DFT results

Calculations on the reaction Sn(PEt3)* + 4 F* → Sn vacancy + SnF4(PEt3)(g) at a top Sn atom (originally bonded to 6 F) on SnF4(001) (1.65 nm² cell) with RPBE//r2SCAN+rVV10 (remark: not checked against measurements; a state may be metastable) yield a desorption energy (E_des) of the etch product of 1.94 eV. Calculations on an O atom (of a hydroxyl; neighbours In at 2.10 Å (which has 5 O), In at 2.27 Å (6 O); H at 0.981 Å; 0.98 Å from the defect) at interstitial H (charge +1; as a hydroxyl; nearest metals In at 2.6 Å, In at 2.6 Å, In at 2.6 Å, In at 2.7 Å and In at 2.8 Å) in a-In₂O₃ (1 eV broadening, energy scale calibrated to ZnO's measured peak) with LAK with a full core hole on r2SCAN geometries (remark: such values missed their lab check; a learned potential made the glass) yield a rising-edge energy at 0.25 Mb in the O K-edge absorption spectrum of 532.85 eV, a centre of gravity of the oxygen K-edge X-ray absorption spectrum over 528–548 eV of 539.57 eV, a X-ray absorption peak energy Ep (O K edge, 1st of 3 peaks) of 538.7 eV, an O K-edge absorption peak energy (2nd of 3 peaks) of 542.6 eV and an energy of the 3rd of 3 absorption maxima at the oxygen K edge of 546.8 eV. With RPBE//rev-vdW-DF2, we obtain for the reaction CH3CH(CH3)OH* → CH3CH(CH3)O* + H* on Rh(111) precovered with 1.9 (EtCp) per nm² (1.57 nm² cell) a forward activation barrier from the adsorbed reactant of 0.82 eV. Calculations on a free-standing (001) film of 6 cation layers cut from antipolar orthorhombic (Pbca) ZrO2 (indexed on a 10.1 × 5.3 × 5.1 Å cell, bare, doped with 2 Y for Zr and 1 O vacancy per 53 Å² cell, dopants in the second cation layer) with r2SCAN on r2SCAN+rVV10 geometries (remark: not checked against measurements) yield a ΔE_sol (host + bixbyite Y₂O₃ → doped host + monoclinic ZrO₂) of -0.195 eV per Y and a vacuum-level offset of the doped film minus that of the undoped film (dopant-side face relative to the opposite face) of 1.10 eV. With r²SCAN, we obtain for the 12 O atoms (those within 4 Å of the defect) at interstitial H (charge -1; as H on metal; nearest metals Zn at 1.6 Å, Zn at 1.8 Å, Ga at 2.5 Å, Zn at 3.1 Å and Zn at 3.3 Å) in amorphous 1:3:6 indium-gallium-zinc oxide (remark: not checked against measurements; a learned potential made the glass; usually not the lowest form at this charge; without the cell's charged background, about 0.2 eV higher per unit of positive charge) a mean O 1s ΔBE (initial state, same atoms, defective minus defect-free) of -0.15 eV. Calculations on Pd on the Ga site (Pd_Ga) in zinc-blende AsGa (F-43m, #216) (in its lowest form at each charge) with DD-r2SCAN (remark: the spin is unsure) yield a defect relaxation volume in charge state -1 at EF = E_VBM of 0.4 Å³, a V_rel (q = -1, EF = CBM) of -17.9 Å³, a lower bound over defect orientations of the formation energy change per unit tensile biaxial strain in the (001) plane, charge -1, Fermi level at VBM of -40 meV/%, a biaxial strain coefficient of the defect formation energy ((001) plane, tensile positive), highest value over all orientations, charge state -1, Fermi energy at the valence-band edge of 17 meV/%, a dE_f/dε for uniaxial stress ∥ [110] (ε > 0 in tension, q = -1, EF = E_VBM, min. over orientations) of -61 meV/% and a strain coefficient of the formation energy (tension positive) for uniaxial loading along [110] with free lateral relaxation, most positive over orientations, charge -1, Fermi level at EV of 21 meV/%. With DD-r2SCAN, we obtain for the B–vacancy pair (V_C–B_C) in cubic diamond (C) (net spin 0 μB at charge +1 and 1 μB at charge 0) (remark: such values missed their lab check) a 0 K emission peak width (FWHM) for capture of a CBM electron by the +1 charge state of 0.24 eV and a PL FWHM (0 K, hole capture, initial charge 0) of 0.24 eV. With r2SCAN+rVV10, we obtain for t-Hf₀.₅Zr₀.₅O₂ (P42/nmc) with 3.12% C on the anion sites and 3.12% compensating O vacancies (per O site) (stress-free, one quasi-random Hf16Zr16C2O60 cell) (remark: this method missed its lab check) a total energy difference with respect to the polar Pca2_1 polymorph of 3.6 meV per formula unit.